Calculated properties

With optB88-vdW, we obtain for Mo1 S4 W1 (P-6m2, hexagonal) (under biaxial strain of -3% in the (0001) plane) a hole effective mass (harmonic mean over directions) of 0.842 m₀. With RPBE, we obtain for YScAlN3 (P3m1) a hole effective mass (harmonic mean over directions) of 0.427 m₀. Calculations on La2 Lu1 O6 Y1 (Pm, monoclinic) (+3% [100] uniaxial strain, lateral dimensions fixed) with DFT (PBE) (remark: doubtful) yield a hole effective mass (harmonic mean over directions) of 3.073 m₀. With DFT (PBE), we obtain for Mg5 O6 Zn1 (C2/m, monoclinic) (under biaxial strain of -2% in the (001) plane) a hole effective mass (harmonic mean over directions) of 1.786 m₀, a strain-induced change in total energy of 9.180 meV/atom and an average in-plane stress (tensile positive) of -7.634 GPa. With DFT (PBE), we obtain for Mg4 O8 Si1 Sn1 (F-43m, cubic) (under biaxial strain of -1.5% in the (001) plane) (remark: doubtful) a hole effective mass (harmonic mean over directions) of 3.078 m₀. Calculations on Sn5MgO6 (P4mm) (+1.6% biaxial strain in the (001) plane, other dimensions held) with PBE+D3(BJ) yield a hole effective mass (harmonic mean over directions) of 1.491 m₀, a strain-induced change in total energy of 4.405 meV/atom and an average in-plane stress (tensile positive) of 2.731 GPa. With mBJ+SOC, we obtain for H1 Se1 Y1 (P-6m2, hexagonal) (under biaxial strain of +1% in the (0001) plane) a hole effective mass (harmonic mean over directions) of 0.299 m₀. Calculations on Ge3 Si2 Sn1 (Imm2, orthorhombic) with RPBE (remark: doubtful: the gap is so narrow that the bands may be inverted) yield a hole effective mass (harmonic mean over directions) of 0.059 m₀. With mBJ, we obtain for Cd1 Ge1 Mg1 O6 Si1 (R3, rhombohedral) (under biaxial strain of +1.5% in the (0001) plane) a hole effective mass (harmonic mean over directions) of 2.333 m₀. With DFT (PBEsol), we obtain for Al1 Ga1 O3 (R3m, rhombohedral) (under biaxial strain of +0.8% in the (11-20) plane) a hole effective mass (harmonic mean over directions) of 0.792 m₀, a strain-induced change in total energy of 1.164 meV/atom and an average in-plane stress (tensile positive) of 2.703 GPa. Calculations on Mo1 S2 Se2 W1 (Cm, monoclinic) (under biaxial strain of +1.5% in the (100) plane) with r²SCAN+rVV10 yield a hole effective mass (harmonic mean over directions) of 0.706 m₀. Calculations on Cs1 F2 Na1 (R-3m, rhombohedral) (under biaxial strain of +1% in the (0001) plane) with DFT (r2SCAN) (remark: doubtful) yield a hole effective mass (harmonic mean over directions) of 2.445 m₀.